quartz (silica) (P3₂21, #154), B–vacancy defect pair (B(Si)–V(O)), total magnetization (μB): 0 for q = +1, 1 for q = 0, metastable minimum for q = 0; HISS (remark: from an extrapolated curve; such values missed their lab check); Franck–Condon relaxation energy in charge state 0 after a vertical transition from charge state +1 3.93 eV
baddeleyite-type hafnium oxide, F–vacancy defect pair (F(O)–V(O)), first O site 4-coordinate by Hf, mean 2.20 Å, second O site 3-coordinate by Hf, mean 2.08 Å, spin-only moments 1 μB (charge +2) and 0 μB (charge +1), charge +2 in a higher-lying local minimum; HSE06 hybrid DFT (remark: the pair isn't bound at some charges; such values missed their lab check); Franck–Condon relaxation energy in charge state +2 after a vertical transition from charge state +1 1.00 eV; Huang–Rhys factor on the q = +2 potential energy surface, starting from the q = +1 structure 31; effective phonon energy at charge +2, +2/+1 configuration coordinate 26 meV; Franck–Condon relaxation energy in charge state +1 after a vertical transition from charge state +2 1.00 eV; Huang–Rhys factor on the q = +1 potential energy surface, starting from the q = +2 structure 30; effective phonon energy at charge +1, +2/+1 configuration coordinate 27 meV
c-silicon, In at a substitutional site (In(Si)), total spin moment of 1 μB in the 0 charge state and 0 μB in the -1 charge state; HSE06 hybrid DFT (remark: depends on the cell's size; such values missed their lab check); Franck–Condon relaxation energy in charge state 0 after a vertical transition from charge state -1 0.03 eV; Huang–Rhys factor on the q = 0 potential energy surface, starting from the q = -1 structure 1.3; effective phonon energy at charge 0, 0/-1 configuration coordinate 22 meV; Franck–Condon relaxation energy in charge state -1 after a vertical transition from charge state 0 0.05 eV; Huang–Rhys factor on the q = -1 potential energy surface, starting from the q = 0 structure 1.7; effective phonon energy at charge -1, 0/-1 configuration coordinate 28 meV